| Formula | Theory | Adatom–surface-atom exchange energy [eV] |
|---|---|---|
| individual Ga atom on the (100) surface of Pd | PBEsol | 0.289 |
| individual Ge atom on the (100) surface of Mo | PBEsol | 1.077 |